DFT results

CsNa₂Sb in Fm-3m, no. 225 was studied in AM05, where its heat of formation equals -0.34 eV atom⁻¹.

Within GGA-PBEsol, Ti₂ZrC in P6₃/mmc, no. 194 is found to have a frequency of the lowest Γ-point optical mode (negative values denote imaginary frequencies) of 20.86 cm⁻¹.